With PBE, we obtain for PtPd2NiSi2Ge2 (Pm, #6) (remark: doubtful: it includes the strain energy of another functional's geometry) an enthalpy of formation of -0.46 eV per atom.
With PBEsol, we obtain for the Pb4SSeTe2(010) surface (C2/m, #12) (4.4-Å-thick slab) an average nearest-neighbor distance of 2.825 Å, a slab thickness d between the centres of the outermost atoms of 2.311 Å and a minimum interatomic distance of 2.696 Å.
Calculations on the Cu2ClBr(010) surface (Pmc2_1, #26) (19.9-Å-thick slab) with PET-OMAD-S (machine-learned potential) yield a γ_surf of -0.08 J/m^2.
With rev-vdW-DF2, we obtain for a sheet of Zn2PI (R3m) (3 layers) an average electron effective mass of 0.16 m_e.
With r2SCAN, we obtain for Hf substituting for Ta (6-fold site) in Ta2VN3 (P-6) (8.33% Hf) a cell parameter a of 5.120 Å, a length of lattice vector c of 2.845 Å, an average distance from the dopant site to its 6 nearest neighbors of 2.177 Å and a ΔV/V (per-atom volumes) of 0.465 %.
Calculations on lutetium tantalum niobium oxide (Lu2TaNbO8) (I-4m2, #119) with MACE-MPA-0 (machine-learned potential) yield an atomic volume of 14.4 Å³ per atom.
With optB86b-vdW, we obtain for thallium indium sulfide (TlIn3S4) (I-42m, #121) an enthalpy of formation of -0.40 eV per atom.
Calculations on a substitutional Mg impurity at the Sb site in GeSb2Te4 (R-3m, #166) (1/8 substitution) with PBEsol yield a cell parameter a of 4.187 Å, a length of lattice vector c of 39.73 Å, an average distance from the dopant site to its 6 nearest neighbors of 2.986 Å and a ΔV/V (per-atom volumes) of -0.447 %.
With PBEsol, we obtain for a (0001) thin film of Pt-Ni compound Pt2Ni (film thickness ~13 Å, {111}-oriented with respect to the parent cubic axes, Ir in place of the outermost Pt) (remark: doubtful) a total magnetic moment per atom of 0.47 μB/atom.
Calculations on a substitutional Bi impurity at the Pb site in a sheet of PbFI (at an equibiaxial in-plane strain of +1.5%, 1 of every 8 replaced) with PBE (remark: doubtful) yield an EA of 4.46 eV.
With PBEsol, we obtain for an atomically thin sheet of copper tin oxide (CuSnO2) an average nearest-neighbor distance of 2.010 Å, a thickness d from the bottommost to the topmost atom of 2.419 Å, a cell parameter a of 5.327 Å, a length of lattice vector b of 5.399 Å, a mean interatomic distance between tin and its 4 nearest neighbouring atoms of 2.232 Å and a mean interatomic distance between copper and its 4 nearest neighbouring atoms of 1.936 Å.
With PBEsol, we obtain for a substitutional Si impurity at the P site (site 1 of 5) in Ga6P5As (P3m1, #156) (6.67% Si-doped) a cell parameter a of 3.878 Å, a length of lattice vector c of 18.95 Å, an average distance from the dopant site to its 4 nearest neighbors of 2.370 Å and a ΔV/V (per-atom volumes) of 0.391 %.